First-principles data

1. W$_4$Ni$_4$BeB$_3$ (space group Pm): r2SCAN meta-GGA shear modulus of elasticity 178 GPa, elastic modulus (E) 450 GPa
2. ZrNb$_3$O$_8$ (space group P$\bar{4}$m2): r2SCAN meta-GGA shear modulus of elasticity 76 GPa, elastic modulus (E) 201 GPa
3. ordered Sn$_{0.5}$Ge$_{0.5}$O (space group P4mm): r2SCAN meta-GGA shear modulus of elasticity 28 GPa, elastic modulus (E) 68 GPa
4. Zr$_3$Zn (space group Pm$\bar{3}$m): GGA-PBEsol shear modulus of elasticity 50 GPa, elastic modulus (E) 129 GPa
5. CsNbB2O6 (space group Pmn21): r2SCAN meta-GGA shear modulus of elasticity 27 GPa, elastic modulus (E) 71 GPa
6. Au$_4$Al$_3$ (space group Im$\bar{3}$m): GGA-PBEsol shear modulus of elasticity 34 GPa, elastic modulus (E) 93 GPa
7. TlPb$_2$ (space group P$\bar{3}$m1): GGA-PBEsol shear modulus of elasticity 11 GPa, elastic modulus (E) 29 GPa
8. HfRh$_3$B (space group Pm$\bar{3}$m): r2SCAN meta-GGA shear modulus of elasticity 111 GPa, elastic modulus (E) 289 GPa
9. LiCr(TeO$_3$)$_2$ (space group P3): r2SCAN+U shear modulus of elasticity 39 GPa, elastic modulus (E) 94 GPa
10. SiBCP (space group R3m): r2SCAN meta-GGA shear modulus of elasticity 175 GPa, elastic modulus (E) 401 GPa
11. MgNb2O6 (space group Pbcn): r2SCAN meta-GGA shear modulus of elasticity 76 GPa, elastic modulus (E) 195 GPa
12. Cu$_3$Rh$_4$O$_8$ (space group R$\bar{3}$m): r2SCAN meta-GGA shear modulus of elasticity 41 GPa, elastic modulus (E) 113 GPa
13. LiMn$_{10}$As$_4$Te$_4$ (space group P$\bar{4}$2m): r2SCAN meta-GGA shear modulus of elasticity 14 GPa, elastic modulus (E) 35 GPa
14. Ni$_5$O$_7$ (space group C2/m): r2SCAN+U shear modulus of elasticity 81 GPa, elastic modulus (E) 205 GPa
15. Ir$_2$Pt$_4$InSn (space group P4/mmm): GGA-PBEsol shear modulus of elasticity 105 GPa, elastic modulus (E) 276 GPa
16. K$_2$TaAsO$_6$ (space group Fm$\bar{3}$m): r2SCAN meta-GGA shear modulus of elasticity 148 GPa, elastic modulus (E) 357 GPa
17. Ag$_3$InGa$_2$Se$_6$ (space group I$\bar{4}$): r2SCAN+rVV10 shear modulus of elasticity 14 GPa, elastic modulus (E) 38 GPa
18. Ba$_2$ZrWO$_6$ (space group Fm$\bar{3}$m): r2SCAN meta-GGA shear modulus of elasticity 88 GPa, elastic modulus (E) 227 GPa
19. In4B9Se9 (space group P-1): r2SCAN meta-GGA shear modulus of elasticity 6 GPa, elastic modulus (E) 15 GPa
20. ScTiRu$_2$ (space group P4/mmm): GGA-PBEsol shear modulus of elasticity 87 GPa, elastic modulus (E) 226 GPa
21. Ag2ZnSnTe4 (space group I-4): r2SCAN+rVV10 shear modulus of elasticity 15 GPa, elastic modulus (E) 41 GPa
22. RbKSi6As6 (space group Pmc21): r2SCAN+rVV10 shear modulus of elasticity 21 GPa, elastic modulus (E) 52 GPa
23. Cs(OF$_2$)(PF$_6$) (space group P$\bar{1}$): r2SCAN+rVV10 shear modulus of elasticity 5 GPa, elastic modulus (E) 13 GPa
24. CuNbO$_3$ (space group R3c): r2SCAN+U shear modulus of elasticity 42 GPa, elastic modulus (E) 115 GPa
25. BaZnSnS4 (space group Ama2): r2SCAN+rVV10 shear modulus of elasticity 19 GPa, elastic modulus (E) 49 GPa
26. MgAgP (space group F-43m): r2SCAN meta-GGA shear modulus of elasticity 35 GPa, elastic modulus (E) 90 GPa
27. NaNi$_2$O$_4$ (space group Pmmn): r2SCAN+U shear modulus of elasticity 46 GPa, elastic modulus (E) 118 GPa
28. Fe$_2$Al$_3$Si (space group Fd$\bar{3}$m): r2SCAN meta-GGA shear modulus of elasticity 94 GPa, elastic modulus (E) 229 GPa
29. ZnInGaAsPS (space group Cm): r2SCAN meta-GGA shear modulus of elasticity 37 GPa, elastic modulus (E) 95 GPa
30. TiGeCl$_6$ (space group R3): r2SCAN+rVV10 shear modulus of elasticity 11 GPa, elastic modulus (E) 26 GPa
31. BaSe$_2$ (space group I4/mcm): r2SCAN+rVV10 shear modulus of elasticity 20 GPa, elastic modulus (E) 53 GPa
32. Mo$_2$O$_5$F$_2$ (space group Cm): r2SCAN+rVV10 shear modulus of elasticity 29 GPa, elastic modulus (E) 75 GPa